Crystal, Case, Method, Remark, "E_b(Cl) at constant q = 0 (vs. free Cl atom, E_b > 0 means bound) [eV]", "Cl binding energy E_b (free-atom reference, E_F at the Si0.75Ge0.25 VBM, positive = bound) [eV]", "E_bind(Cl) (isolated-atom reference, exothermic positive, E_F at midgap of Si0.75Ge0.25) [eV]", "E_bind(Cl) (isolated-atom reference, exothermic positive, E_F = E_CBM of Si0.75Ge0.25) [eV]"
SiO2 on Si0.75Ge0.25(001) strained to Si, "Si dangling bond (backed by two Si and one Ge, a model of the Pb1 centre) with added Cl near the interface, 1.0 Å into the Si0.75Ge0.25 from interface 1", HISS, "one site in one model; the site was built around H, so may be tight; a lower structure may be missing; its depth differs with its charge; not checked against measurements", 3.09, 3.09, 3.09, 3.03